Simulation summary

thermal ALD cycle IrCl(CO)3 / purge / SiH4 / purge for Ir on Ir(111), doses: 10 Pa for 2 s then 100 Pa for 10 s, with 5 s purges by a mean-field microkinetic model on RPBE//rev-vdW-DF2 (worse than guessing on published processes) (remark: this model missed its lab check; the model has no sink for the precursor's carbon, so any that stays limits growth; some by-products' volatility is assumed; unlimited, CVD-like growth from an endless supply of gas, with solid Ir3Si5 favoured) → net Ir atom uptake per ALD cycle at 200 °C 0.48 atoms/nm²
IrSi thermal ALD (IrCl(CO)3 → SiH2Cl2 pulse sequence) on IrSi(011) (Si-terminated, b < a < c), doses: 10 Pa for 2 s then 100 Pa for 10 s, with 5 s purges by a mean-field microkinetic model on optB88-vdW//rev-vdW-DF2 (worse than guessing on published processes) (remark: this model missed its lab check; growth from the precursor alone may be false; the model has no sink for the precursor's carbon, so any that stays limits growth; some by-products' volatility is assumed; saturation is unsure, as dense layers rebuild the surface; unlimited, CVD-like growth from an endless supply of gas, off the film's composition; the amount may depend on the film's assumed reach) → net Ir atom uptake per ALD cycle at 400 °C 51 atoms/nm², net Si atom uptake per ALD cycle at 400 °C 85 atoms/nm²